{"compound": "MgO", "space_group": "Fm-3m", "system": "interstitial Cr, with the pure elements as reservoirs", "method": "r2SCAN with HSE06 band edges", "remark": "a lower state may be missing; not checked against measurements", "formation energy with Fermi level in mid gap [eV]": 8.42, "most stable charge with Fermi level in mid gap [e]": 2}
{"compound": "magnesium aluminum oxide spinel", "system": "interstitial Cr atom (Cr_i), μi = μi(pure element) for every species", "method": "rev-vdW-DF2 with HSE06 band edges", "remark": "a lower state may be missing; an unsure finite-size correction; not checked against measurements", "formation energy with Fermi level in mid gap [eV]": 4.56, "most stable charge with Fermi level in mid gap [e]": 3}
{"compound": "rutile titania", "space_group": "P4_2/mnm", "system": "substitutional Al impurity at the Ti site (Al_Ti), μi = μi(pure element) for every species", "method": "r2SCAN with HSE06 band edges", "remark": "not checked against measurements", "formation energy with Fermi level in mid gap [eV]": 1.54, "most stable charge with Fermi level in mid gap [e]": -1}
{"compound": "indium(III) phosphide (InP)", "system": "substitutional Y impurity at the In site (Y_In), μi = μi(pure element) for every species", "method": "hybrid DFT (HSE06)", "remark": "a hybrid suits this metal reservoir poorly; not checked against measurements", "formation energy with Fermi level in mid gap [eV]": -1.38, "most stable charge with Fermi level in mid gap [e]": 0.00, "formation energy with Fermi level at valence band top (charge 0) [eV]": -1.38}
{"compound": "corundum-type gallia", "system": "interstitial B atom (B_i), μi = μi(pure element) for every species", "method": "rev-vdW-DF2 with HSE06 band edges", "remark": "a lower state may be missing; not checked against measurements", "formation energy with Fermi level in mid gap [eV]": -2.21, "most stable charge with Fermi level in mid gap [e]": 3}
{"compound": "B-niobia", "system": "substitutional P impurity at the Nb site (P_Nb), μi = μi(pure element) for every species", "method": "rev-vdW-DF2 with HSE06 band edges", "remark": "not checked against measurements", "formation energy with Fermi level in mid gap [eV]": 4.13, "most stable charge with Fermi level in mid gap [e]": 0.00}
{"compound": "GeSi3", "space_group": "P-4m2", "system": "interstitial Co, an ordered alloy, with the pure elements as reservoirs", "method": "rev-vdW-DF2 with HSE06 band edges", "remark": "a lower state may be missing; not checked against measurements", "formation energy with Fermi level in mid gap [eV]": 1.58, "most stable charge with Fermi level in mid gap [e]": 0.00}
{"compound": "gallium(III) antimonide (GaSb)", "system": "interstitial Na atom (Na_i), μi = μi(pure element) for every species", "method": "hybrid DFT (HSE06)", "remark": "an unsure finite-size correction; a lower state may be missing; not checked against measurements", "formation energy with Fermi level in mid gap [eV]": 0.31, "most stable charge with Fermi level in mid gap [e]": 1, "formation energy with Fermi level at valence band top (charge +1) [eV]": -0.13}
{"compound": "rhombohedral Sb2Te3", "space_group": "R-3m", "system": "Ru on Sb's site, with the pure elements as reservoirs", "method": "r2SCAN+rVV10 with HSE06 band edges", "remark": "an unsure finite-size correction; not checked against measurements", "formation energy with Fermi level in mid gap [eV]": 0.36, "most stable charge with Fermi level in mid gap [e]": -1}
{"compound": "CaF2", "space_group": "Fm-3m", "system": "vanadium (V, which isn't a vacancy) on Ca's site, with the pure elements as reservoirs", "method": "rev-vdW-DF2 with HSE06 band edges", "remark": "not checked against measurements", "formation energy with Fermi level in mid gap [eV]": 4.27, "most stable charge with Fermi level in mid gap [e]": 1}
{"compound": "cubic yttrium(III) oxide", "system": "substitutional F impurity at the O site (F_O), μi = μi(pure element) for every species", "method": "hybrid DFT (HSE06)", "remark": "a lower state may be missing; not checked against measurements", "formation energy with Fermi level in mid gap [eV]": -1.21, "most stable charge with Fermi level in mid gap [e]": 1, "formation energy with Fermi level at valence band top (charge +1) [eV]": -4.03, "formation energy with Fermi level at valence band top (charge 0) [eV]": 1.02, "formation energy with Fermi level at valence band top (charge -1) [eV]": 6.67}
{"compound": "cubic ordered In0.75Al0.25As", "space_group": "P-43m", "system": "substitutional Fe impurity at the Al site (Fe_Al), ordered alloy, chemical potentials referenced to the elemental phases", "method": "hybrid DFT (HSE06)", "remark": "a hybrid suits this metal reservoir poorly; not checked against measurements", "formation energy with Fermi level in mid gap [eV]": 1.49, "most stable charge with Fermi level in mid gap [e]": -1, "formation energy with Fermi level at valence band top (charge 0) [eV]": 1.55, "formation energy with Fermi level at valence band top (charge -1) [eV]": 2.01}
{"compound": "alpha-trisilicon tetranitride", "system": "substitutional Cr impurity at the Si site (Cr_Si), at the 6c position, 4 × N at ⟨d⟩ = 1.74 Å, Δμ = 0 for every species exchanged, relative to its elemental phase", "method": "rev-vdW-DF2 with HSE06 band edges", "remark": "not checked against measurements", "formation energy with Fermi level in mid gap [eV]": 2.71, "most stable charge with Fermi level in mid gap [e]": 0.00}
{"compound": "rhombohedral ordered PbZr0.5Ti0.5O3", "space_group": "R3m", "system": "substitutional Cu impurity at the Pb site (Cu_Pb), 3a site, 9-fold coordinated by O, average neighbour distance 2.77 Å, with elemental reservoirs", "method": "r2SCAN with HSE06 band edges", "remark": "not checked against measurements", "formation energy with Fermi level in mid gap [eV]": 1.89, "most stable charge with Fermi level in mid gap [e]": 0.00}
{"compound": "wurtzite CdSe", "space_group": "P63mc", "system": "interstitial N, with the pure elements as reservoirs", "method": "hybrid DFT (HSE06)", "remark": "a lower state may be missing; not checked against measurements", "formation energy with Fermi level in mid gap [eV]": 3.91, "most stable charge with Fermi level in mid gap [e]": 1, "formation energy with Fermi level at valence band top (charge +1) [eV]": 3.12, "formation energy with Fermi level at valence band top (charge 0) [eV]": 4.02, "formation energy with Fermi level at valence band top (charge -1) [eV]": 5.58}
{"compound": "ferroelectric lithium metatantalate", "system": "substitutional Y impurity at the Ta site (Y_Ta), μi = μi(pure element) for every species", "method": "rev-vdW-DF2 with HSE06 band edges", "remark": "not checked against measurements", "formation energy with Fermi level in mid gap [eV]": 1.43, "most stable charge with Fermi level in mid gap [e]": -2}